CsLi2CeCl6 (R-3, #148) by HSE → maximum spin magnetic moment on a single atom 0.985 μB
CuBrCl (P21/m, #11) by HSE03 (remark: doubtful) → maximum spin magnetic moment on a single atom 0.593 μB
CoNbO3 (R-3, #148) by r²SCAN → maximum spin magnetic moment on a single atom 2.103 μB
AgCuF6 (P312, #149), [11-20]–[1-100] shear strain: +3.6% by r²SCAN+D4 → maximum spin magnetic moment on a single atom 1.060 μB, ΔE vs. the undeformed cell 1.380 meV atom⁻¹, shear component of the stress tensor 1.048 GPa
RuNO2F6 (Cmmm, #65), 6 GPa by M06-2X (remark: doubtful: differences from other cells or methods may come from unequal k-meshes, smearings or other settings) → maximum spin magnetic moment on a single atom 2.391 μB
AgErTe2 (R-3m, #166) by HSE → maximum spin magnetic moment on a single atom 3.011 μB
MoTlOCl4 (C2), +1.5% biaxial strain in the (100) plane, other dimensions held by HSE → maximum spin magnetic moment on a single atom 0.865 μB
CoSn2I6 (C2/m) by M08-SO → maximum spin magnetic moment on a single atom 2.671 μB
V3GaO8 (Cm, #8), uniaxially strained by -2.4% along [010] by GGA-PBEsol → maximum spin magnetic moment on a single atom 0.708 μB, ΔE vs. the undeformed cell 4.870 meV atom⁻¹, σ (uniaxial, tension positive) -5.675 GPa
BaCo2F6 (P-31m, #162), uniaxially strained by +2.4% along [11-20] by r²SCAN → maximum spin magnetic moment on a single atom 2.699 μB, ΔE vs. the undeformed cell 1.131 meV atom⁻¹, σ (uniaxial, tension positive) 1.014 GPa
BaSr2NiS4 (C2/c, #15) by vdW-DF-cx (remark: not the ground state) → maximum spin magnetic moment on a single atom 1.000 μB
MnSnF6 (R-3) by r²SCAN+rVV10 (remark: not the ground state) → maximum spin magnetic moment on a single atom 4.431 μB
Sm2ZnAl (Cmmm, #65) by N12 → maximum spin magnetic moment on a single atom 5.541 μB
FeAuF6 (R-3) by LDA+U → maximum spin magnetic moment on a single atom 4.002 μB
GdCuOSe (P4/nmm), +1.5% uniaxial strain along [100] by r²SCAN → maximum spin magnetic moment on a single atom 6.911 μB, ΔE vs. the undeformed cell 1.740 meV atom⁻¹, σ (uniaxial, tension positive) 2.222 GPa
SrMoF6 (C2/m, #12), (100)-plane biaxial strain: +0.75% by r²SCAN (remark: doubtful: it relaxed to a cell whose proportions differ from the given one's by over 8%) → maximum spin magnetic moment on a single atom 1.241 μB, ΔE vs. the undeformed cell 0.623 meV atom⁻¹, mean in-plane stress σ_∥ (positive = tensile) 0.931 GPa